First-principles data

InNbO4 (C2/c, monoclinic); HSE; mean nearest-neighbour (NN) distance of indium for a coordination number of 8 2.338 angstrom